First-principles data

formula, symmetry, system, theory, remark, result, experiment
CrThS3, Pnma, "(100) facet, t_film = 14.2 Å", DFT-PBEsol, not the ground state, magnetic moment 0.6 μ_B/atom, -
ordered In0.25Ga0.75As, Pmm2, "neutral antisite arsenic on the indium sublattice (AsIn), 32-atom supercell", DFT-HSE06, -, calculated largest energy gap near the Fermi level 0.508 eV; calculated HOMO-LUMO gap 0.508 eV, "In0.25Ga0.75As (alloy, F-43m): band gap 1.18 eV (film, strained on GaAs, optical measurement)"
Sn3AlZn4Ca2, C222, -, MACE-MPA-0 (machine-learned potential), -, G_H 20.59 GPa; Hill-averaged Young's modulus 53.87 GPa; highest zone-center phonon frequency of the computed cell 229.0 1/cm; ΔE_mix vs. I4/mmm CaZn2Al2 and I4/mmm CaZn2Sn2 1.774 meV/atom; Hill-averaged Poisson ratio 0.308; polycrystalline longitudinal sound velocity 3.739 km/s, -
Cu3Ir, R-3m, -, DFT-HSE06, -, calculated electronic band gap 0.0 eV, -
Rb2TeO2F4, C2/m, "(110) facet, t_film = 15.6 Å", HISS, -, electron affinity χ 1.5 eV, -
BiMnCsCl6, P312, "(11-20) facet, t_film = 3.4 Å", DFT-PBEsol, -, maximum local spin moment 4.208 Bohr magnetons, -
8H-silicon carbide, -, "niobium-for-silicon substitution (NbSi) (site 2 of 4), 12.5% Nb doping", DFT-HSE06, -, calculated largest energy gap near the Fermi level 0.446 eV; calculated HOMO-LUMO gap 0.000 eV, "undoped SiC (8H, P63mc): band gap 2.86 eV (indirect, exciton gap)"
MoTiSi3C5, P3m1, "niobium-for-titanium substitution (NbTi), 1 out of 4", DFT-PBEsol, -, N(E) within ~0.4 eV of E_F 0.358 states/eV per atom, -
SnInCu, R-3m, "(11-20) facet, t_film = 4.5 Å", MS0, doubtful, N(E) within ~0.2 eV of E_F 0.430 states/eV per atom, -
SnPbSTe, Pmm2, -, DFT-PBEsol, -, formation energy -0.4 eV per atom, -
RhBr3 (rhodium(III) bromide), C2/m, "atomically thin sheet, 3 layers thick", HSE06+D3, -, calculated electronic band gap 2.7 eV, -
ordered LaIn0.25Ga0.75, R-3m, "(11-20) facet, t_film = 5.3 Å", DFT-r2SCAN, "doubtful: the cells may differ in a second way, such as a distortion that only some of them made, so their differences needn't come from the stated change", E_vac − E_F 2.9 eV, -
InPtSr, -, "(001)-oriented film, thickness t ≈ 14 Å (ordered-cell indices), Ni substitution at the outermost Pt sites", HISS, -, E_vac − E_F 3.4 eV, -
Ni4ZrP2, P4_2/mnm, "(001) facet, t_film = 5.3 Å", DFT-HSE06, -, E_vac − E_F 4.4 eV, -
hexagonal YGaO3, P63cm, "Hg substituting for Ga, 1 in 6", r²SCAN+rVV10, -, M_tot per cell 1 Bohr magnetons; maximum local spin moment 0.193 Bohr magnetons, -
La3Cu4Zn7, C2/m, "neutral Zn-on-Cu antisite (5-fold site), 28-atom cell", DFT-PBEsol, doubtful: it relaxed to a cell whose proportions differ from the given one's by over 8%, N(E) within ~0.4 eV of E_F 0.541 states/eV per atom, -